TaSi2 (P6222), Ca on Si's site, rich limits set by the pure elements or spontaneous vacancies, ignoring other compounds by PBEsol on r²SCAN geometries (remark: not checked against measurements) => defect formation energy of dissolved Ca, Ta-rich chemical potentials, bulk Ca reference 2.73 eV, defect formation energy of dissolved Ca, Si-rich chemical potentials, bulk Ca reference 3.60 eV
hydrogen diffusion along the Σ11 (113)[1-10] symmetric tilt grain boundary in face-centered cubic iridium by DFT (r2SCAN) (remark: this method missed its lab check) => energy of H in the substitutional position above its ground-state configuration there 0.84 eV, relative energy of interstitial H, referenced to the most stable H state there 0.00 eV